{"compound": "bare TiN(100) surface", "system": "reaction [C6H6N]* + Cu(dmap)2 → dmap* + [C6H6N]Cu(dmap) (Cu(dmap)2 = bis(1-dimethylamino-2-propoxo)copper) at a full inhibitor layer of aniline (bound by aniline → C6H6N* + ½ H2; 4.5 per nm²), 1.78 nm² surface unit cell", "method": "optB88-vdW//r2SCAN+rVV10", "remark": "not checked against measurements; from a constrained structure, not a true saddle; its electronic state is in doubt", "apparent barrier (transition state vs. separated reactants) [eV]": 4.39, "reaction barrier from the adsorbed state [eV]": 5.37}
{"compound": "non-crystalline HfO2 with 6.7 surface OH groups per square nanometer", "system": "reaction [C8H17O3P]H* + Hf(NMe2)4 → [C8H17O3P]Hf(NMe2)3* + HNMe2 (Hf(NMe2)4 = tetrakis(dimethylamido)hafnium) at a full inhibitor layer of octylphosphonic acid (bound by OctPO3H2 + OH* → PC8H17O3* + H* + H2O; 5.0 per nm²), 1.19 nm² surface unit cell", "method": "optB88-vdW//r2SCAN+rVV10", "remark": "not checked against measurements; from a constrained structure, not a true saddle; one patch of a glass that a learned potential made; the reference layer relaxed to a lower form", "apparent barrier (transition state vs. separated reactants) [eV]": 6.51, "reaction barrier from the adsorbed state [eV]": 7.34}
{"compound": "non-crystalline SiO2 with 4.1 surface OH groups per square nanometer", "system": "reaction O-[C10H23Si]* + Ru(EtCp)2 → O-Ru(EtCp)* + [C10H23Si]EtCp (Ru(EtCp)2 = bis(ethylcyclopentadienyl)ruthenium) at a full inhibitor layer of (dimethylamino)dimethyl(octyl)silane (bound by SiMe2(nOct)(NMe2) + H* → SiC10H23* + C2H7N; 2.8 per nm²), 1.45 nm² surface unit cell", "method": "rev-vdW-DF2//r2SCAN+rVV10", "remark": "not checked against measurements; a structure isn't fully relaxed; from a constrained structure, not a true saddle; one patch of a glass that a learned potential made; the slab has a lower form", "apparent barrier (transition state vs. separated reactants) [eV]": 4.52, "reaction barrier from the adsorbed state [eV]": 5.57}
{"compound": "clean (0001) facet of Ru", "system": "reaction [C6H5O]* + Hf(NMe2)4 → NMe2* + [C6H5O]Hf(NMe2)3* (Hf(NMe2)4 = tetrakis(dimethylamido)hafnium) at a full inhibitor layer of phenol (bound by phenol → C6H5O* + ½ H2; 2.5 per nm²), less one molecule per cell,, 1.57 nm² surface unit cell", "method": "r2SCAN+rVV10", "remark": "not checked against measurements; an unconfirmed saddle", "apparent barrier (transition state vs. separated reactants) [eV]": -0.33, "reaction barrier from the adsorbed state [eV]": 0.81}
{"compound": "bare W(110)", "system": "reaction SiH2(NEt2)2 → SiH(NEt2)2* + H* (SiH2(NEt2)2 = bis(diethylamino)silane) at a full inhibitor layer of butanethiol (bound by BuSH → C4H9S* + ½ H2; 6.1 per nm²), 1.48 nm² cell", "method": "r2SCAN+rVV10", "remark": "not checked against measurements; from a constrained structure, not a true saddle; the inhibitors move aside, over an unknown barrier", "apparent barrier (transition state vs. separated reactants) [eV]": 8.09, "reaction barrier from the adsorbed state [eV]": 8.56, "ΔE_TS, inhibited minus uninhibited surface, each at its best site [eV]": 12.05}
{"compound": "amorphous RuO2 film on Ru(0001) bearing 3.8 OH/nm² (model of the native oxide on Ru)", "system": "reaction HfCpCl3 → Hf(C5H5)Cl2* + Cl* (HfCpCl3 = trichloro(cyclopentadienyl)hafnium), 1.57 nm² surface unit cell", "method": "r2SCAN+rVV10", "remark": "this method missed its lab check on barriers; an unconfirmed saddle; one patch of a glass that a learned potential made", "apparent barrier (transition state vs. separated reactants) [eV]": -1.77}
{"compound": "clean (111) facet of Cu", "system": "reaction SiH3(NSi2H6) → SiH3* + NSi2H6* at a full inhibitor layer of butanethiol (bound by BuSH → C4H9S* + ½ H2; 6.1 per nm²), 1.48 nm² surface unit cell", "method": "rev-vdW-DF2//r2SCAN+rVV10", "remark": "not checked against measurements; an inhibitor lifts off the surface, over an unknown barrier; from a constrained structure, not a true saddle; includes a rearrangement of the surface; the inhibitors move aside, over an unknown barrier", "apparent barrier (transition state vs. separated reactants) [eV]": 3.20, "reaction barrier from the adsorbed state [eV]": 3.52, "ΔE_TS, inhibited minus uninhibited surface, each at its best site [eV]": 2.94}
{"compound": "clean (110) facet of Mo", "system": "reaction Hf(MeCp)2Me2 → Hf(MeCp)2Me* + Me* (Hf(MeCp)2Me2 = dimethylbis(methylcyclopentadienyl)hafnium), 1.12 nm² surface unit cell", "method": "RPBE//r2SCAN+rVV10", "remark": "r2SCAN+rVV10 missed its lab check on barriers; from a constrained structure, not a true saddle", "apparent barrier (transition state vs. separated reactants) [eV]": 0.62}